Simulation summary

At the ωB97X-D3(BJ) level, the gas-phase ligand exchange Ti(N(CH3)2)2Cl2 + Al(CH3)3 → Ti(N(CH3)2)2(CH3)Cl + Al(CH3)2Cl shows a Ti-C distance (new bond in the first product) of 2.08 Å, a Ti-C Mayer bond order (new bond in the first product) of 1.14, a Hirshfeld charge on the Ti in the first product of 0.48 e, a Al-Cl distance (new bond in the second product) of 2.11 Å, a Al-Cl Mayer bond order (new bond in the second product) of 1.14 and a Hirshfeld charge on the Al in the second product of 0.58 e.
According to transition-state theory with Eckart tunneling on PW6B95-D3(BJ)//ωB97X-D3(BJ) (ωB97X-V for some structures), the silylation channel of the gas-phase MoBr4 + SiHCl3 reaction leading to Mo(SiCl3)Br3 + HBr (remark: not checked against measurements) has a log10 of the rate constant in cm³ molecule⁻¹ s⁻¹ (100 °C, high-pressure limit) of -33.2, a log10 of the rate constant in cm³ molecule⁻¹ s⁻¹ (200 °C, high-pressure limit) of -29.2, a log10 of the rate constant in cm³ molecule⁻¹ s⁻¹ (300 °C, high-pressure limit) of -26.6 and a log10 of the rate constant in cm³ molecule⁻¹ s⁻¹ (400 °C, high-pressure limit) of -24.7.